Computed values

hydroxyl-covered wurtzite-type ZnO(0001) bearing 5.6 bridge-bonded OH groups per square nanometer, surface Zn atom (bonded to 4 O, and to O of the adsorbate; 1.1 Å below the adsorbate-free surface's top heavy atom) beside adsorbed atomic O, coverage 0.92 per nm² | PBEsol ΔSCF on r²SCAN+rVV10 geometries (remark: the slab has an unscreened polarization field; the slab's own field lowers the top's lines by roughly 0.2 eV against the substrate's; a bond of the surface opens) | XPS chemical shift of Zn 2p3/2 from the substrate component: 0.18 eV